Computed values

We ran PBEsol+DMFT on RuZn3 (I4/mmm) and found that its largest lasting moment of a d shell in the paramagnet is 0.199 μB, its largest instantaneous moment of a d shell is 1.327 μB and its mass enhancement of the quasiparticles is 1.253. We ran PBEsol+DMFT on a neutral vacant Cr site in trigonal CrTiHfN₃ (P3m1, No. 156) (periodic cell with 24 atoms) (remark: not the ground state) and found that its largest lasting moment of a d shell in the paramagnet is 2.210 μB and its largest instantaneous moment of a d shell is 2.632 μB. When cubic ZrRhAs (F4̄3m, No. 216) is calculated with PBEsol+DMFT, the largest lasting moment of a d shell in the paramagnet is 0.000 μB and the largest instantaneous moment of a d shell is 1.191 μB. When cubic HfNbMn₂ (Fm3̄m, No. 225) is calculated with PBEsol+DMFT, the largest lasting moment of a d shell in the paramagnet is 0.293 μB and the largest instantaneous moment of a d shell is 1.881 μB. When a neutral Sn vacancy in Tl2MnSnTe4 (I-42m) (32-atom cell) is calculated with PBEsol+DMFT (remark: not the ground state), the largest lasting moment of a d shell in the paramagnet is 4.764 μB and the largest instantaneous moment of a d shell is 4.791 μB. When orthorhombic V₃Rh₅ (Amm2, No. 38) is calculated with PBEsol+DMFT, the largest lasting moment of a d shell in the paramagnet is 0.530 μB, the largest instantaneous moment of a d shell is 1.968 μB and the mass enhancement of the quasiparticles is 1.380. We ran PBEsol+DMFT on cubic perovskite KCuF₃ and found that its largest lasting moment of a d shell in the paramagnet is 0.957 μB and its largest instantaneous moment of a d shell is 0.979 μB. When Mn substituting for Co (3-fold site) in Co2AgAl4 (R3m) (1 in 8) is calculated with PBEsol+DMFT, the largest lasting moment of a d shell in the paramagnet is 3.260 μB and the largest instantaneous moment of a d shell is 3.454 μB. We ran PBEsol+DMFT on neutral antisite Si on the Co sublattice in monoclinic Hf₃Co₂Ni₄Si₆ (C2/m, No. 12) (periodic cell with 45 atoms) and found that its largest lasting moment of a d shell in the paramagnet is 0.352 μB and its largest instantaneous moment of a d shell is 1.375 μB. When rhombohedral CsRhSeS (R3m, No. 160) is calculated with PBEsol+DMFT, the largest lasting moment of a d shell in the paramagnet is 0.000 μB and the largest instantaneous moment of a d shell is 1.172 μB. When cubic PdNiSb (110) (F4̄3m, No. 216) (6.2 Å slab) is calculated with PBEsol+DMFT, the largest lasting moment of a d shell in the paramagnet is 0.259 μB, the largest instantaneous moment of a d shell is 0.987 μB and the mass enhancement of the quasiparticles is 1.523. We ran PBEsol+DMFT on tetragonal ScTi₂Co₃ (P4/mmm, No. 123) and found that its largest lasting moment of a d shell in the paramagnet is 0.418 μB, its largest instantaneous moment of a d shell is 1.620 μB and its mass enhancement of the quasiparticles is 1.611. When rhombohedral Nb₂Fe₃Co (R3̄m, No. 166) is calculated with PBEsol+DMFT, the largest lasting moment of a d shell in the paramagnet is 0.891 μB and the largest instantaneous moment of a d shell is 2.034 μB. When the (110) surface of MgNi2Al (P4/mmm) (4.1 Å film) is calculated with PBEsol+DMFT, the largest lasting moment of a d shell in the paramagnet is 0.069 μB, the largest instantaneous moment of a d shell is 0.911 μB and the mass enhancement of the quasiparticles is 1.219. When a Ni-on-Rh substitution (site 1 of 2) in tetragonal Rh₂CoAl₄ (P4/mmm, No. 123) (1 out of 8) is calculated with PBEsol+DMFT, the largest lasting moment of a d shell in the paramagnet is 0.328 μB and the largest instantaneous moment of a d shell is 1.381 μB. We ran PBEsol+DMFT on rhombohedral SrNi₂As₂O₈ (R3̄, No. 148) and found that its largest lasting moment of a d shell in the paramagnet is 1.867 μB and its largest instantaneous moment of a d shell is 1.904 μB. When tetragonal TbNi₂P₂ (100) (I4/mmm, No. 139) (3.8 Å slab) is calculated with PBEsol+DMFT, the largest lasting moment of a d shell in the paramagnet is 0.057 μB, the largest instantaneous moment of a d shell is 0.967 μB and the mass enhancement of the quasiparticles is 1.129. We ran PBEsol+DMFT on cubic YCu₆O₈Cl (Fm3̄m, No. 225) and found that its largest lasting moment of a d shell in the paramagnet is 0.424 μB and its largest instantaneous moment of a d shell is 0.893 μB. When MgVO3 (Cmcm) is calculated with PBEsol+DMFT, the largest lasting moment of a d shell in the paramagnet is 1.012 μB and the largest instantaneous moment of a d shell is 1.586 μB. When a Mg-on-Ti substitution in C54-TiSi₂ (1 out of 12) is calculated with PBEsol+DMFT, the largest lasting moment of a d shell in the paramagnet is 0.123 μB and the largest instantaneous moment of a d shell is 1.643 μB. When a Hf-on-Co substitution in Heusler MnCo₂Si (1 out of 16) is calculated with PBEsol+DMFT, the largest lasting moment of a d shell in the paramagnet is 3.301 μB and the largest instantaneous moment of a d shell is 3.502 μB. We ran PBEsol+DMFT on a Ga-on-Sn substitution in tetragonal Fe₂MnSnN (P4/mmm, No. 123) (dopant: Ga, 12.5%) and found that its largest lasting moment of a d shell in the paramagnet is 1.724 μB and its largest instantaneous moment of a d shell is 2.519 μB. We ran PBEsol+DMFT on the (010) surface of Na2CrF4 (P21/c) (4.7 Å film) and found that its largest lasting moment of a d shell in the paramagnet is 3.908 μB and its largest instantaneous moment of a d shell is 3.941 μB. When orthorhombic CdPtRh₂O₆ (Cmmm, No. 65) is calculated with PBEsol+DMFT, the largest lasting moment of a d shell in the paramagnet is 0.176 μB and the largest instantaneous moment of a d shell is 1.211 μB.